Simulation summary

Ge1 O7 Si1 Y2 in Cm, #8, -2% [010] uniaxial strain | GGA-PBEsol | electron effective mass m*: 0.47 m0